{"formula": "La2PtSi3", "sg": "#69", "xc": "DFT (r2SCAN)", "unscreened plasma energy of free electrons [eV]": 2.76, "least unscreened plasma energy over polarisations [eV]": 2.54, "lowest plasmon [eV]": 14.29, "sunlight absorbed by an opaque piece [%]": 53, "daylight through a 10 nm film [%]": 27, "width of hyperbolic range [eV]": 0.00}
{"formula": "Sc6C2Sb3", "sg": "#139", "xc": "DFT (r2SCAN)", "unscreened plasma energy of free electrons [eV]": 1.78, "least unscreened plasma energy over polarisations [eV]": 0.77, "lowest plasmon [eV]": 15.90, "sunlight absorbed by an opaque piece [%]": 60, "daylight through a 10 nm film [%]": 33, "width of hyperbolic range [eV]": 0.00}
{"formula": "BaNb4O5F", "sg": "#123", "xc": "DFT (r2SCAN)", "unscreened plasma energy of free electrons [eV]": 3.02, "least unscreened plasma energy over polarisations [eV]": 0.41, "lowest plasmon [eV]": 2.50, "interband onset [eV]": 0.65, "width of clear window above plasmon [eV]": 0.00, "sunlight absorbed by an opaque piece [%]": 58}
{"formula": "Pd2CuAu3In3", "sg": "#189", "xc": "DFT (r2SCAN)", "unscreened plasma energy of free electrons [eV]": 6.38, "least unscreened plasma energy over polarisations [eV]": 6.10, "lowest plasmon [eV]": 10.27, "plasmonic quality −ε1/ε2 at 633 nm": 1.7, "sunlight absorbed by an opaque piece [%]": 25, "daylight through a 10 nm film [%]": 40}
{"formula": "Y3Mg3Ir2Pt", "sg": "P-62m", "xc": "DFT (r2SCAN)", "unscreened plasma energy of free electrons [eV]": 3.04, "least unscreened plasma energy over polarisations [eV]": 2.64, "lowest plasmon [eV]": 9.02, "plasmonic quality −ε1/ε2 at 633 nm": 0.30, "sunlight absorbed by an opaque piece [%]": 39, "daylight through a 10 nm film [%]": 24}
{"formula": "PdPt", "sg": "I41/amd", "xc": "DFT (r2SCAN)", "unscreened plasma energy of free electrons [eV]": 6.43, "least unscreened plasma energy over polarisations [eV]": 5.94, "plasmonic quality −ε1/ε2 at 633 nm": 1.0, "sunlight absorbed by an opaque piece [%]": 23, "daylight through a 10 nm film [%]": 19, "width of hyperbolic range [eV]": 0.00}
{"formula": "Zr2CuIn", "sg": "P4/mmm", "xc": "DFT (r2SCAN)", "unscreened plasma energy of free electrons [eV]": 3.67, "least unscreened plasma energy over polarisations [eV]": 3.36, "lowest plasmon [eV]": 14.26, "plasmonic quality −ε1/ε2 at 633 nm": 0.12, "sunlight absorbed by an opaque piece [%]": 42, "daylight through a 10 nm film [%]": 31}
{"formula": "NbPd2Pt", "sg": "I4/mmm", "xc": "DFT (r2SCAN)", "unscreened plasma energy of free electrons [eV]": 4.81, "least unscreened plasma energy over polarisations [eV]": 3.80, "lowest plasmon [eV]": 21.74, "sunlight absorbed by an opaque piece [%]": 43, "daylight through a 10 nm film [%]": 13, "width of hyperbolic range [eV]": 0.00}
{"formula": "NiAl12", "sg": "Im-3", "xc": "DFT (r2SCAN)", "unscreened plasma energy of free electrons [eV]": 7.01, "lowest plasmon [eV]": 16.16, "plasmonic quality −ε1/ε2 at 633 nm": 1.3, "sunlight absorbed by an opaque piece [%]": 17, "daylight through a 10 nm film [%]": 9, "mean interband ε2 from 800 to 2500 nm": 102}
{"formula": "Ca3Ag2In", "sg": "#123", "xc": "DFT (r2SCAN)", "unscreened plasma energy of free electrons [eV]": 5.51, "least unscreened plasma energy over polarisations [eV]": 4.41, "lowest plasmon [eV]": 10.39, "plasmonic quality −ε1/ε2 at 633 nm": 0.99, "sunlight absorbed by an opaque piece [%]": 31, "daylight through a 10 nm film [%]": 49}
{"formula": "Ca2YIn9", "sg": "#123", "xc": "DFT (r2SCAN)", "unscreened plasma energy of free electrons [eV]": 6.30, "least unscreened plasma energy over polarisations [eV]": 6.13, "lowest plasmon [eV]": 11.72, "plasmonic quality −ε1/ε2 at 633 nm": 1.4, "sunlight absorbed by an opaque piece [%]": 21, "daylight through a 10 nm film [%]": 21}
{"formula": "YRh4In", "sg": "#216", "xc": "DFT (r2SCAN)", "unscreened plasma energy of free electrons [eV]": 3.71, "lowest plasmon [eV]": 10.09, "plasmonic quality −ε1/ε2 at 633 nm": 0.49, "sunlight absorbed by an opaque piece [%]": 32, "daylight through a 10 nm film [%]": 17, "mean interband ε2 from 800 to 2500 nm": 57}